r²SCAN+rVV10 gives the reaction Ga-O-H* + InMe3 → Ga-O-InMe2* + CH4 (next cycle's ligand exchange; following O-H* + GaMe3 → O-GaMe2* + CH4 and then O-GaMe2* + H2O → O-GaMe(OH)* + CH4 and then O-GaMe(OH)* + H2O → O-Ga(OH)2* + CH4; the grafted Ga is bonded to one O and one OH of the surface) on α-cristobalite SiO2(101) with 4.9 single silanols per nm² (1.63 nm² cell) (remark: the reference surface relaxed to a lower form; the starting fragment isn't quite the equation's) a position of the slab's highest filled level on the vacuum scale following the reaction and release of any volatile product of -6.61 eV, an E_LUMO of the reacted slab vs. vacuum (any gas-phase product removed) of -1.46 eV and a change in outward dipole moment per cell from the pre-reaction to the post-reaction surface (any gaseous product removed) of 0.16 e Å.